With HSE, we obtain for the (001) surface of Sr4GaBi (C2/c) (12.3 Å film) an electron affinity χ of 2.44 eV. With MACE-MPA-0 (machine-learned potential), we obtain for a neutral Pd monovacancy (V_Pd) in Co1 Ge4 Pd1 (R-3m, No. 166) (24-atom simulation cell, with respect to the elemental phases) an E_form of 1.43 eV. With rVV10, we obtain for an atomically thin sheet of In1 Sb1 Te3 (Pnma, No. 62) (3-layer) an energy of cleavage of 0.36 J/m^2. Calculations on the (110) surface plane of Ge1 Hf1 (Cmcm, No. 63) (t_film = 10.4 Å) with LDA (remark: doubtful: it includes the strain energy of another functional's geometry) yield a specific surface energy of 2.39 J/m^2. Calculations on the (110) surface of Ta5Mn4Fe (P4/mmm) (6.4 Å film) with GGA-PBEsol yield a specific surface energy of 3.10 J/m^2. Calculations on an atomically thin sheet of ordered Sn0.625Ge0.375O (Pmm2, No. 25) (2-layer) with r²SCAN yield a calculated smallest valence-to-conduction band gap at the same k-point of 0.675 eV. Calculations on the (001) surface plane of As1 Rh1 Te1 (P2_13, No. 198) (t_film = 15.4 Å) with r²SCAN yield a calculated smallest valence-to-conduction band gap at the same k-point of 0.394 eV. Calculations on Ba1 Ge1 O6 Os1 (P312, No. 149) with GGA-PBEsol (remark: without LO-TO splitting) yield a highest Γ-point phonon frequency of 742 cm-1. With HSE, we obtain for a thin film exposing the (001) face of As2 Ba1 Ir1 (~11 Å thick, indexed on the ordered crystal's axes) a calculated bandgap energy of 0.00 eV. Calculations on a neutral Pd monovacancy (V_Pd) in Pd1 Se3 Sn1 (C2/m, No. 12) (30-atom simulation cell, with respect to the elemental phases) with PET-OMat-S (machine-learned potential) (remark: doubtful: it includes the strain energy of another functional's geometry) yield an E_form of 1.99 eV. With HSE12s, we obtain for the (110) surface plane of Ag2 Cu1 Mg1 (Fm-3m, No. 225) (t_film = 11.1 Å) (remark: doubtful: it includes the strain energy of another functional's geometry) a specific surface energy of 0.91 J/m^2. With HSE, we obtain for a neutral Ti monovacancy (V_Ti) (site 1 of 2) in Ir1 Ti3 (Immm, No. 71) (36-atom supercell) a DOS within ~0.4 eV of E_F of 0.731 states/eV per atom.